Calculated properties

| crystal | space group | functional | result |
|---|---|---|---|
| Al2RhSe5 | R-3m | r2SCAN+rVV10 | density ρ 4.98 g/cm³; energy relative to the most stable decomposition products 181 meV atom⁻¹; E_coh per atom 3.99 eV atom⁻¹; density of states at the Fermi energy 0.51 per eV per atom |
| SeTe2V3 | Pbcm | r2SCAN+rVV10 | density ρ 6.39 g/cm³; energy relative to the most stable decomposition products 19 meV atom⁻¹; E_coh per atom 4.51 eV atom⁻¹ |
| AuScO | P-1 | r2SCAN meta-GGA | density ρ 9.65 g/cm³; energy relative to the most stable decomposition products 108 meV atom⁻¹; E_coh per atom 5.77 eV atom⁻¹; density of states at the Fermi energy 0.20 per eV per atom |
| HfLaO6Sb | C2 | r2SCAN+rVV10 | density ρ 7.10 g/cm³; energy relative to the most stable decomposition products 46 meV atom⁻¹; E_coh per atom 6.42 eV atom⁻¹ |
| Ag6F12Sn | R-3 | r2SCAN meta-GGA | density ρ 5.74 g/cm³; energy relative to the most stable decomposition products 5 meV atom⁻¹; E_coh per atom 3.25 eV atom⁻¹; density of states at the Fermi energy 0.44 per eV per atom |
| CaFe2Ge2 | C2/m | r2SCAN meta-GGA | density ρ 5.75 g/cm³; energy relative to the most stable decomposition products 48 meV atom⁻¹; E_coh per atom 4.14 eV atom⁻¹; density of states at the Fermi energy 0.35 per eV per atom |
| FeO3Rh | P6_3/mmc | r2SCAN+U | density ρ 6.36 g/cm³ |
| NaCaCuCl4 | P4122 | r2SCAN meta-GGA | density ρ 2.70 g/cm³; E_coh per atom 3.65 eV atom⁻¹ |